{"compound": "near-interface O interstitial in the m-ZrO2(001)/a-SiO2 stack", "system": "2.4 Å into the monoclinic ZrO2 from interface 1, bonded to 1 O at charge +2, bonded to 1 Si + 1 Zr at charge -2", "method": "TASK", "remark": "one site in one model; shallow levels aren't counted; includes a wider rearrangement of the stack; the defect moves or rebonds away from this site; its depth differs with its charge", "stable charge state with the Fermi level at the VBM of monoclinic ZrO2 [e]": 2, "stable q for EF = CBM of monoclinic ZrO2 [e]": -2}